First-principles data

PBE0-D3(BJ) predicts that the gas-phase reaction Sr(NEtMe)2 → Sr(NHMe)(NEtMe) + C2H4 (remark: not checked against measurements) has an enthalpy change of the reaction at 298 K of 103.1 kJ/mol and a reaction entropy at a temperature of 298 K and a pressure of 1 bar of 176 J/(mol K). ωB97M-V//PBE0-D3(BJ) predicts that the gas-phase reaction InMe2(nBu) → InHMe2 + C4H8 (C4H8: 1-butene) (remark: not checked against measurements) has an enthalpy change of the reaction at 298 K of 92.2 kJ/mol, a Δ_rG (298 K, 1 bar) of 46 kJ/mol, a Δ_rG (500 K, 1 bar) of 12 kJ/mol and a Δ_rG (700 K, 1 bar) of -23 kJ/mol. PBE0-D3(BJ)//ωB97X-D3(BJ) predicts that the gas-phase ligand-exchange reaction NbCl5 + AlI3 → NbCl4I + AlClI2 (remark: not checked against measurements) has a ΔH of reaction at 298 K of -2.2 kJ/mol. ωB97M(2)//PBE0-D3(BJ) predicts that the gas-phase reaction CH3CH2CH2N(CH3)CH3 → HN(CH3)2 + CH3CHCH2 (remark: not checked against measurements) has a molar reaction enthalpy at 298 K of 78.9 kJ/mol.